Calculated properties

Formula  Case  Functional  Remark  Result
β-Si3N4(0001) (NH2: 6.0 nm⁻², NH: 6.0 nm⁻²)  etch step (*N)2(*NH)SiF + HF(g) → (*N)2SiF2···*NH2 (HF adding across the Si-N back bond (to *NH); biaxially strained by +4%), 1.62 nm² cell  transition-state theory on HSE06-D3(BJ)//r2SCAN+rVV10 with a CCSD(T) cluster correction  r2SCAN+rVV10 missed its lab check on barriers; a higher saddle may lie on the way  log10 of the rate constant in s⁻¹ for passage from the adsorbed state through the TS at 25 °C -13.7; log10 of the rate constant in s⁻¹ for passage from the adsorbed state through the TS at 250 °C -2.5; log10 of the rate constant in s⁻¹ for passage from the adsorbed state through the TS at 600 °C 3.4
Si(111) with one F on each top Si atom  etch step (*Si)SiF3 + Cl(g) → *Si• + SiClF3(g) (Cl• breaking the last Si-Si back bond; once the site has reacted with 2 F2), 1.15 nm² cell  transition-state theory on HSE06-D3(BJ)//r2SCAN+rVV10 with a ωB97M-V cluster correction  r2SCAN+rVV10 missed its lab check on barriers; an adsorbed atom starts beneath the surface; its electronic state is in doubt; semilocal DFT tends to lower or remove radicals' barriers  lg(k/s⁻¹) at 25 °C, reactant already adsorbed 5.8
clean InP(110) surface  etch step (*P)2(*PBr)InBr → the surface without it + InBr(g) (InBr leaving; once the site has reacted with 1 Br2), 1.47 nm² cell  transition-state theory on RPBE//r2SCAN+rVV10  not checked against measurements; a lower path may exist; a spin crossing wasn't calculated; the products lie above the transition state; this method's largest rise lies between other states  log10(k/s⁻¹) for barrier crossing at 25 °C -18.9; log10(k/s⁻¹) for barrier crossing at 250 °C -4.7; log10(k/s⁻¹) for barrier crossing at 600 °C 2.8
Ge(111), with one H on each top Ge atom  etch step I(g) → I (on its neighbour Ge), with the surface's Ge-Ge (the named bond) parted, which frees GeI3 (the first reaction of I• near the Ge-Ge back bond of (*Ge)GeI3), 1.25 nm² cell  transition-state theory on rev-vdW-DF2//r2SCAN+rVV10  r2SCAN+rVV10 missed its lab check on barriers; a barrierless path may exist; a lower path may exist; another bond may react more easily; semilocal DFT tends to lower or remove radicals' barriers  lg(k/s⁻¹) at 25 °C, reactant already adsorbed 4.2; lg(k/s⁻¹) at 250 °C, reactant already adsorbed 7.8; lg(k/s⁻¹) at 600 °C, reactant already adsorbed 9.7
Si0.5Ge0.5(100)-(2×1), with one Cl on each dimer atom  etch step (*Si)GeCl3 + *Si-Cl → *Si-*Si + GeCl4(g), where the two that stay were already bonded before the step (GeCl4 leaving, with a neighbour's Cl; once the site has reacted with 2 HCl), at the Ge that starts bonded to Cl at 2.15, Cl at 2.15, Cl at 2.15 and Si at 2.43 Å, whose 2.43 Å bond breaks, 1.22 nm² cell  transition-state theory on rev-vdW-DF2//r2SCAN+rVV10  r2SCAN+rVV10 missed its lab check on barriers; includes the strain of a crowded layer; one random arrangement of the alloy  log10 of the barrier-crossing rate constant in s⁻¹ at 25 °C -12.5; log10 of the barrier-crossing rate constant in s⁻¹ at 250 °C -1.1; log10 of the barrier-crossing rate constant in s⁻¹ at 600 °C 5.0
hydroxylated α-cristobalite SiO2(101) with 4.9 single silanols per nm²  reaction O-Fe(acac)2* + H2O → O-Fe(OH)(acac)* + Hacac (co-reactant's ligand exchange; following O-H* + Fe(acac)3 → O-Fe(acac)2* + Hacac; the grafted Fe is bonded to one O of the surface), 1.63 nm² cell  transition-state theory on RPBE//r2SCAN+rVV10  r2SCAN+rVV10 missed its lab check on barriers; a higher saddle may lie on the way; a lower path may exist  common logarithm of the rate constant in s⁻¹ for the adsorbed reactant to cross the barrier at 300 °C 8.4; common logarithm of the rate constant in s⁻¹ for the adsorbed reactant to cross the barrier at 400 °C 9.0
bare (-111) surface of monoclinic HfO2  reaction AlMe2(OiPr) → AlMe(OiPr)* + Me* (dissociative adsorption), 1.31 nm² cell  transition-state theory on rev-vdW-DF2//r2SCAN+rVV10  r2SCAN+rVV10 missed its lab check on barriers; a lower path may exist  lg(k/s⁻¹) for passage over the barrier from the adsorbed state at 100 °C 4.5; lg(k/s⁻¹) for passage over the barrier from the adsorbed state at 200 °C 6.2; lg(k/s⁻¹) for passage over the barrier from the adsorbed state at 300 °C 7.4; lg(k/s⁻¹) for passage over the barrier from the adsorbed state at 400 °C 8.2
bare Ir(111)  reaction O2 → O* + O* (dissociative adsorption), 1.02 nm² cell  transition-state theory on rev-vdW-DF2//r2SCAN+rVV10  r2SCAN+rVV10 missed its lab check on barriers  common logarithm of the rate constant in s⁻¹ for the adsorbed reactant to cross the barrier at 100 °C 11.9
hydroxylated bixbyite Y2O3(111), OH_br density = 3.1 nm⁻² (br = bridging)  reaction O-H* + ZnEt2 → O-ZnEt* + C2H6 (first ligand exchange), 1.94 nm² cell  transition-state theory on ωB97M-V//r2SCAN+rVV10  r2SCAN+rVV10 missed its lab check on barriers  common logarithm of the rate constant in s⁻¹ for the adsorbed reactant to cross the barrier at 100 °C -2.8; common logarithm of the rate constant in s⁻¹ for the adsorbed reactant to cross the barrier at 200 °C 0.5; common logarithm of the rate constant in s⁻¹ for the adsorbed reactant to cross the barrier at 300 °C 2.6; common logarithm of the rate constant in s⁻¹ for the adsorbed reactant to cross the barrier at 400 °C 4.1
H-covered Ge(110)  reaction H* + H* → H2(g) (recombinative desorption) at two top atoms that face each other across a trough (Ge-H and Sn-H), 1.36 nm² cell  transition-state theory on HSE06-D3(BJ)//r2SCAN+rVV10  r2SCAN+rVV10 missed its lab check on barriers  log10(k/s⁻¹) at 300 °C 2.0; log10(k/s⁻¹) at 400 °C 3.9; log10(k/s⁻¹) at 500 °C 5.3
hydroxylated m-ZrO2(-111) slab carrying 4.5 bridging OH groups per square nanometre  reaction O-H* + AlEt3 → O-AlEt2* + C2H6 (first ligand exchange), 1.33 nm² cell  transition-state theory on rev-vdW-DF2//r2SCAN+rVV10  r2SCAN+rVV10 missed its lab check on barriers  lg(k/s⁻¹) for passage over the barrier from the adsorbed state at 100 °C 5.7; lg(k/s⁻¹) for passage over the barrier from the adsorbed state at 200 °C 7.1; lg(k/s⁻¹) for passage over the barrier from the adsorbed state at 300 °C 8.0; lg(k/s⁻¹) for passage over the barrier from the adsorbed state at 400 °C 8.6
hydroxylated hexagonal La2O3(0001) surface with 10.0 OH/nm²  reaction O-H* + O-Ta(NMe2)4* → (O)2Ta(NMe2)3* + HNMe2 (later ligand exchange; following O-H* + Ta(NMe2)5 → O-Ta(NMe2)4* + HNMe2; the grafted Ta is bonded to one O of the surface), 1.20 nm² cell  transition-state theory on r2SCAN+rVV10  this method missed its lab check on barriers; the products lie above the transition state  log10(k/s⁻¹) at 100 °C 8.8; log10(k/s⁻¹) at 200 °C 9.6; log10(k/s⁻¹) at 300 °C 10.1; log10(k/s⁻¹) at 400 °C 10.5
hydroxylated (001) surface of anatase TiO2, bearing 4.7 terminal OH groups per square nanometre  reaction O-Ti(OiPr)3* → O-Ti(OH)(OiPr)2* + MeCH=CH2 (alkene elimination; following O-H* + Ti(OiPr)4 → O-Ti(OiPr)3* + iPrOH; the grafted Ti is bonded to one O and one OH of the surface), 1.28 nm² cell  transition-state theory on ωB97M-V//r2SCAN+rVV10  not checked against measurements; the forward barrier counts from a state in which a bond has already changed  log10 k (s⁻¹) for barrier crossing starting from an intermediate, 100 °C -12.9; log10 k (s⁻¹) for barrier crossing starting from an intermediate, 200 °C -7.4; log10 k (s⁻¹) for barrier crossing starting from an intermediate, 300 °C -3.7; log10 k (s⁻¹) for barrier crossing starting from an intermediate, 400 °C -1.2
H-terminated InN(0001) apart from the reaction site  reaction SiH3* + H* → SiH4(g) (recombinative desorption) at two neighbouring top atoms (In-SiH3 and In-H), H on three top atoms in four, 1.30 nm² cell  transition-state theory on r2SCAN+rVV10  this method missed its lab check on barriers; its electronic state is in doubt  log10(k/s⁻¹) at 400 °C 4.2; log10(k/s⁻¹) at 550 °C 5.7; log10(k/s⁻¹) at 700 °C 6.7
fluorinated alpha-Al2O3(0001), 10.2 F/nm²  ligand transfer F* + AlCl2(CH3) → Cl* + AlFCl(CH3), which hands Cl to a top Al atom (originally bonded to 2 O and 2 F), 1.37 nm² cell  transition-state theory on RPBE//r2SCAN+rVV10  r2SCAN+rVV10 missed its lab check on barriers; a higher saddle may lie on the way; a lower path may exist; the starting site has a lower form  lg(k/s⁻¹) at 150 °C, reactant already adsorbed 4.3; lg(k/s⁻¹) at 250 °C, reactant already adsorbed 5.9; lg(k/s⁻¹) at 350 °C, reactant already adsorbed 7.0
otherwise adsorbate-free AlSb(110) surface  reaction C(CH3)3* → H* + CH2C(CH3)2(g) (β-hydride elimination; the group's β H atom goes to a surface Sb atom that is bonded to its site) at two bonded surface atoms (Al-C(CH3)3 and bare Sb), 1.61 nm² cell  transition-state theory on rev-vdW-DF2//r2SCAN+rVV10  not checked against measurements; a lower path may exist  log10(k/s⁻¹) at 400 °C 0.9; log10(k/s⁻¹) at 550 °C 3.1; log10(k/s⁻¹) at 700 °C 4.7
otherwise H-covered 4H-SiC(11-20)  reaction SiH2Cl* + H* → SiH2* + HCl(g) (elimination from an adsorbed fragment; the group's Cl leaves with the other site's H) at two bonded surface atoms (Si-SiH2Cl and C-H), 1.07 nm² cell  transition-state theory on rev-vdW-DF2//r2SCAN+rVV10  not checked against measurements; the reference surface relaxed to a lower form  log10 of the barrier-crossing rate constant (k in s⁻¹) at 1100 °C 1.0; log10 of the barrier-crossing rate constant (k in s⁻¹) at 1350 °C 2.9; log10 of the barrier-crossing rate constant (k in s⁻¹) at 1600 °C 4.3
amorphous InGaZnO4 with 6.9 OH per nm²  reaction O-H* + O-GaEt2* → (O)2GaEt* + C2H6 (later ligand exchange; following O-H* + GaEt3 → O-GaEt2* + C2H6; the grafted Ga is bonded to two O of the surface), 1.16 nm² cell  transition-state theory on ωB97M-V//r2SCAN+rVV10  r2SCAN+rVV10 missed its lab check on barriers; a higher saddle may lie on the way; a lower path may exist; one patch of a glass that a learned potential made  log10(k/s⁻¹) at 100 °C -12.6; log10(k/s⁻¹) at 200 °C -7.4; log10(k/s⁻¹) at 300 °C -4.0; log10(k/s⁻¹) at 400 °C -1.7
bare tetragonal W2N(001), of the β-Mo2N type  etch step *NH + HCl(g) → Cl (on 2 W) + *NH-H (HCl splitting its H-Cl bond; once the site has reacted with 1 HCl), 1.46 nm² cell  transition-state theory on rev-vdW-DF2//r2SCAN+rVV10  not checked against measurements; a barrierless path may exist; a higher saddle may lie on the way; a lower path may exist; its electronic state is in doubt; the reference surface relaxed to a lower form; the saddle covers only a later part of the step; the surface is metastable, as it has a lower form  log10 of the rate constant of crossing the barrier in s⁻¹ from the start of the path, 25 °C -13.1; log10 of the rate constant of crossing the barrier in s⁻¹ from the start of the path, 250 °C -1.8; log10 of the rate constant of crossing the barrier in s⁻¹ from the start of the path, 600 °C 4.2
amorphous HfF4  ligand transfer F* + HCOOH → HCOO* + HF, which hands HCOO to a top Hf atom (originally bonded to 6 F), 1.39 nm² cell  transition-state theory on r2SCAN+rVV10  this method missed its lab check on barriers; a lower path may exist; one site of one small amorphous model  lg(k/s⁻¹) at 150 °C, reactant already adsorbed -8.3; lg(k/s⁻¹) at 250 °C, reactant already adsorbed -4.2; lg(k/s⁻¹) at 350 °C, reactant already adsorbed -1.4
Nb(110) with 0.8 F per nm² on its terrace  etch step *NbO + *F → NbOF(g) (the Nb is an adatom, and takes F from the terrace), 1.23 nm² cell  transition-state theory on rev-vdW-DF2//r2SCAN+rVV10  not checked against measurements; a higher saddle may lie on the way; its electronic state is in doubt; the products lie above the transition state  log10(k/s⁻¹) for barrier crossing at 25 °C 7.5; log10(k/s⁻¹) for barrier crossing at 250 °C 9.8; log10(k/s⁻¹) for barrier crossing at 600 °C 11.0
OH- and H-covered GaAs(110), each outermost Ga bearing one OH and each outermost As one H  reaction O-H* + TiCl4 → O-TiCl3* + HCl (first ligand exchange), 1.35 nm² cell  transition-state theory on HSE06-D3(BJ)//r2SCAN+rVV10  r2SCAN+rVV10 missed its lab check on barriers; a lower path may exist  common logarithm of the rate constant in s⁻¹ for the adsorbed reactant to cross the barrier at 100 °C 6.2; common logarithm of the rate constant in s⁻¹ for the adsorbed reactant to cross the barrier at 200 °C 7.6; common logarithm of the rate constant in s⁻¹ for the adsorbed reactant to cross the barrier at 300 °C 8.6; common logarithm of the rate constant in s⁻¹ for the adsorbed reactant to cross the barrier at 400 °C 9.3
amorphous HfOF2  ligand transfer F* + Si(CH3)4 → CH3* + SiF(CH3)3, which hands CH3 to a top Hf atom (originally bonded to 6 F), 1.39 nm² cell  transition-state theory on ωB97M-V//r2SCAN+rVV10  r2SCAN+rVV10 missed its lab check on barriers; a higher saddle may lie on the way; one site of one small amorphous model; the barrier may be largely the molecule's release from another site  lg(k/s⁻¹) at 150 °C, reactant already adsorbed -12.2; lg(k/s⁻¹) at 250 °C, reactant already adsorbed -7.6; lg(k/s⁻¹) at 350 °C, reactant already adsorbed -4.5
fluorinated hexagonal wurtzite (P6_3mc) ZnO(10-10) with 11.9 F/nm²  ligand transfer F* + TaCl5 → Cl* + TaFCl4, which hands Cl to a top Zn atom (originally bonded to 4 F and 1 O), 1.34 nm² cell  transition-state theory on rev-vdW-DF2//r2SCAN+rVV10  r2SCAN+rVV10 missed its lab check on barriers; a higher saddle may lie on the way; a lower path may exist; the products lie above the transition state; the surface is metastable, as it has a lower form  lg(k/s⁻¹) at 150 °C, reactant already adsorbed 10.4; lg(k/s⁻¹) at 250 °C, reactant already adsorbed 10.9; lg(k/s⁻¹) at 350 °C, reactant already adsorbed 11.2